B1 sodium bromide; r2SCANh; Debye temperature θD 226 K; vs experiment: Debye temperature 225 K (rocksalt, calorimetric, low-temperature limit)
EuK2GeSe5 [P2_1/c, monoclinic]; rVV10; calculated band gap Eg 0.00 eV; vs experiment: band gap 1.84 eV (monoclinic)